Simulation summary

Compound & Symmetry & Theory & Remark & Result \\
\hline
LiNbO2 & R3m & HSE & - & electronic permittivity 8.05; refractive index 2.84; birefringence 1.322; reflectance below the gap 0.229; electronic polarisability 6.45 Å³ per formula unit \\
AgC2N3 & Pnma & r2SCAN and r2SCAN+rVV10 & has imaginary modes & electronic permittivity 3.63; refractive index 1.90; birefringence 0.594; reflectance below the gap 0.097; electronic polarisability 9.18 Å³ per formula unit; highest polar longitudinal frequency 2349 cm-1 \\
CaBi4O9 & #13 & HSE & - & electronic permittivity 5.36; refractive index 2.31; birefringence 0.100; reflectance below the gap 0.157; electronic polarisability 29.1 Å³ per formula unit \\
HfNbO4 & I41md & HSE & - & electronic permittivity 4.84; refractive index 2.20; birefringence 0.092; reflectance below the gap 0.141; electronic polarisability 9.90 Å³ per formula unit \\
Ag(O2)F & #20 & HSE & - & electronic permittivity 3.57; refractive index 1.89; birefringence 0.423; reflectance below the gap 0.095; electronic polarisability 6.36 Å³ per formula unit \\
CuPtRhS4 & #74 & r²SCAN & - & electronic permittivity 14.9; ionic permittivity 0.28; refractive index 3.85; birefringence 0.015; reflectance below the gap 0.346; electronic polarisability 23.7 Å³ per formula unit \\
Cu2ZnO4 & #227 & HSE & - & electronic permittivity 7.90; refractive index 2.81; birefringence 0.000; reflectance below the gap 0.226; electronic polarisability 11.8 Å³ per formula unit \\
La2GeRuO8 & #5 & HSE & - & electronic permittivity 4.70; refractive index 2.17; birefringence 0.137; reflectance below the gap 0.136; electronic polarisability 21.2 Å³ per formula unit \\